Computed values

HfRhSi in Pnma, (0 0 1) facet, 11.1 Å thick by PBEsol → surface energy 2.71 J/m2
MnRh2In in P4/mmm, -1% biaxial strain in the (001) plane by SOGGA11 → density of states within about 0.4 eV of the Fermi level 0.646 states/eV per atom, spin polarisation near the Fermi level 62.50 %, largest spin moment on one atom 3.412 μB
CrZrCN in R3m, neutral hydrogen interstitial (H(i)), 28-atom supercell by r2SCAN (remark: not the ground state) → largest shift of a host atom 0.143 Å
InGa3Al2N6 in C2, (100) surface, 9.6 Å film by r2SCAN+D3(BJ) (remark: doubtful: it includes the strain energy of another functional's geometry) → surface energy 2.37 J/m2
PtNi5Al6 in P4/mmm, neutral Ni vacancy (site 3 of 3), 48-atom cell, from the pure elements by vdW-DF2 (remark: doubtful: it includes the strain energy of another functional's geometry) → defect formation energy 0.74 eV
ZrTe2 in P63mc, sheet, 3 layers by SOGGA → density of states within about 0.2 eV of the Fermi level 0.331 states/eV per atom
Sc3NiC4 in Immm by HSE06 → density of states within about 0.4 eV of the Fermi level 0.168 states/eV per atom
KTcCl3 in Cc, neutral native chlorine interstitial (Cl(i)), 40-atom supercell by r2SCAN+rVV10 → net spin moment of the cell 1 μB, largest spin moment on one atom 0.607 μB
Au3Cu2In in Cmmm, (0 1 0) facet, 12.9 Å thick by HSE06 → density of states within about 0.2 eV of the Fermi level 0.258 states/eV per atom
HfZnAl2 in P4/mmm, cadmium atom occupying a zinc lattice site (CdZn), 1/8 substitution by LDA → density of states within about 0.4 eV of the Fermi level 0.268 states/eV per atom
KBH4 in P4_2/nmc, (1 0 0) facet, 7.0 Å thick by PBEsol → ionization energy 6.28 eV
In2Al3P5 in C2, germanium atom occupying an indium lattice site (GeIn), 1/6 substitution by optB88-vdW → net spin moment of the cell 0.973 μB, largest spin moment on one atom 0.138 μB
CrAl in Pnma, (0 1 0) facet, 4.1 Å thick by PBEsol (remark: doubtful) → surface energy 1.96 J/m2
Ir4AgCu in Amm2 by r2SCAN+SOC → computed band gap 0.00 eV
Rh2Pt in I4/mmm by r2SCAN+SOC → density of states within about 0.2 eV of the Fermi level 1.469 states/eV per atom, mean Fermi velocity 4.190 10⁵ m/s
Be2Cl3I in Cm by rVV10 → computed widest gap near the Fermi level 5.041 eV, computed gap between filled and empty levels 5.041 eV
ScPd6Sn2 in P-62m, (10-10) surface, 12.9 Å film by PBEsol → work function 4.74 eV
Mn4Fe2Pd2CoNi3 in I4mm by SevenNet-l3i5 (machine-learned potential) → volume 13.1 Å³/atom
quadruple perovskite SrFe4Cu3O12, neutral oxygen vacancy (VO), 40-atom supercell by PBEsol → density of states within about 0.4 eV of the Fermi level 0.558 states/eV per atom, spin polarisation near the Fermi level -21.07 %, net spin moment of the cell 18.49 μB, largest spin moment on one atom 2.275 μB
NbMoCo4 in P-3m1 by PBEsol → lattice constant a 4.655 Å, lattice constant c 7.617 Å, density 9.866 g/cm³, mean distance to the nearest neighbour 2.434 Å, shortest distance between two atoms 2.307 Å
MnRuFeAl in R3m, neutral antisite ruthenium on the manganese sublattice (RuMn), 32-atom supercell by PBEsol → density of states within about 0.4 eV of the Fermi level 0.668 states/eV per atom, net spin moment of the cell 0.048 μB, largest spin moment on one atom 2.381 μB
Bi2SbTe in R-3m, (10-10) surface, 4.0 Å film by r2SCAN (remark: doubtful) → density of states within about 0.2 eV of the Fermi level 0.550 states/eV per atom
LaYCu2O4 in P-3m1, (11-20) facet, 9.2 Å thick by r2SCAN → ionization energy 3.61 eV
HfIrGa5 in P4/mmm, neutral Hf interstitial, 28-atom cell, from the pure elements by r2SCAN-L (remark: doubtful: it includes the strain energy of another functional's geometry) → defect formation energy 0.14 eV
CrN in I4/mmm by vdW-DF-cx → largest spin moment on one atom 2.330 μB; vs experimental value: CrN (phase not stated): ordered moment 2.36 μB (for Cr, 4.2 K, low-temperature distorted phase, neutron diffraction)
TiZrO in P3m1 by HSE06 → computed band gap 0.00 eV
RhCo, thin film exposing the (110) face, ~9 Å slab cut parallel to {100} of the cubic parent structure, with Al occupying the outermost Co sites by PBEsol → density of states within about 0.2 eV of the Fermi level 1.390 states/eV per atom, spin polarisation near the Fermi level -22.22 %, largest spin moment on one atom 1.755 μB
Pd4Au5 in I4/mmm, (1 0 0) facet, 8.5 Å thick by SevenNet-l3i5 (machine-learned potential) → surface energy 1.36 J/m2
AcOH in R-3m, (10-10) facet, 4.8 Å thick by r2SCAN → computed band gap 2.08 eV
Ta6Mo5Co in Immm, (001) surface, 13.5 Å film by MACE-MPA-0 (machine-learned potential) → surface energy 2.83 J/m2
GaAlAs2 in Imm2, (1 0 0) facet, 5.6 Å thick by PET-OMAD-S (machine-learned potential) → surface energy 0.48 J/m2
Mg4La4Bi3SbO2 in Amm2 by HSE06 → density of states within about 0.4 eV of the Fermi level 0.370 states/eV per atom, energy of mixing from Mg2La2Sb2O and Mg2La2Bi2O in the I4/mmm structure 1.064 meV/atom